- V(C5H7O2)(H2O)4²⁺ (aq), octahedral, triplet, ligand bound by 2 carbonyl O; ligand, in any protonation state: acetylacetonate: ωB97M-V/SMD//B3LYP-D4 with no outer waters WBO for the V–carbonyl O bond of the ligand 0.55, lowest V–OH2 Wiberg bond index 0.32, maximum vanadium–water bond order (Wiberg) 0.34